DFT results

Calculations on one impact of a neutral 25 eV Cl atom on fluorinated monoclinic HfO2(-111), with 18.3 F per nm² (incident along the normal, on a line that passes 1.14 Å from F 1.0 Å above the top and 1.30 Å from Hf 0.5 Å below the top, slab at 0 K) with r²SCAN molecular dynamics (remark: one trajectory, not a mean) yield a maximum depth d_max of Cl below the topmost host atom (negative above it) of -0.22 Å, a minimum projectile–F separation during the impact of 1.57 Å, a minimum projectile–Hf separation during the impact of 1.89 Å, a minimum projectile–O separation during the impact of 1.94 Å, a peak recoil kinetic energy of any single O atom in the slab of 1.07 eV and a peak recoil kinetic energy of any single Hf atom in the slab of 1.89 eV.